## CaMg3Cu3 [P6_3/m], (0001) face, 6.3 Å film
PBEsol results
density of states within about 0.2 eV of the Fermi level: 0.518 states/eV per atom

## HfTaNb [I4mm]
HSE06 results
density of states within about 0.2 eV of the Fermi level: 1.066 states/eV per atom
mean Fermi velocity: 4.532 10⁵ m/s

## IrCo4Pt [P-3m1]
GAM results
density of states within about 0.2 eV of the Fermi level: 1.041 states/eV per atom
spin polarisation near the Fermi level: -61.08 %
largest spin moment on one atom: 1.913 μB

## Ti2Ru5Al3 [P2/m], (110) face, 11.1 Å film
HISS results
density of states within about 0.2 eV of the Fermi level: 0.275 states/eV per atom

## ZrRuNiIn [F-43m]
HSE12s results
density of states within about 0.2 eV of the Fermi level: 0.613 states/eV per atom
mean Fermi velocity: 4.418 10⁵ m/s

## SrOsO3 [C2/m]
r2SCAN+rVV10 results
density of states within about 0.2 eV of the Fermi level: 0.272 states/eV per atom

## Pd4Ag5 [I4/mmm]
HSE12s results
density of states within about 0.2 eV of the Fermi level: 0.210 states/eV per atom

## ScRuCoP2 [I-4m2], (100) face, 5.7 Å film
HSE06 results
density of states within about 0.2 eV of the Fermi level: 0.407 states/eV per atom